{"formula": "α-BiB3O6", "sg": "C2", "xc": "QSGW", "Eg^dir (QSGW) [eV]": 8.28}
{"formula": "Rb₂SiBrF₅", "sg": "#129", "xc": "QSGW", "Eg^dir (QSGW) [eV]": 9.74}
{"formula": "RbHSO4", "sg": "P1", "xc": "QSGW", "Eg^dir (QSGW) [eV]": 10.93}
{"formula": "tin(II) oxide", "sg": "#29", "xc": "QSGW", "Eg^dir (QSGW) [eV]": 4.00, "expt.": "SnO (P4/nmm): smallest direct gap 2.27 eV"}
{"formula": "palladium(III) chloride", "sg": "#15", "xc": "QSGW", "Eg^dir (QSGW) [eV]": 1.64}
{"formula": "LaMgBeH₇", "sg": "#1", "xc": "QSGW", "Eg^dir (QSGW) [eV]": 5.79}
{"formula": "HT-lithium cobaltate", "xc": "QSGW", "Eg^dir (QSGW) [eV]": 4.65}
{"formula": "RbAlSiS₄", "sg": "#82", "xc": "QSGW", "Eg^dir (QSGW) [eV]": 6.84}